DFT results

| formula | symmetry | system | functional | result |
|---|---|---|---|---|
| SiP | - | sheet, +2% in-plane biaxial strain | r²SCAN | mean nearest-neighbour (NN) spacing 2.277 Å; thickness between the outermost atoms 4.584 Å; distance from silicon to the closest atom in its first coordination shell 2.270 Å; distance from silicon to the furthest atom in its first coordination sphere 2.387 Å |
| Sc$_{3}$InGa$_{2}$N$_{6}$ | C2 | - | LAK | computed band gap E$_{g}$ 2.3 eV |
| Na3CuI4 | R-3m | - | PBE0+D3(BJ)-ATM | computed min. direct gap 4.018 eV |
| Ag$_{4}$AlVO$_{6}$ | F222 | - | PET-OMat-S (machine-learned potential) | average volume per atom 13 Å³/atom |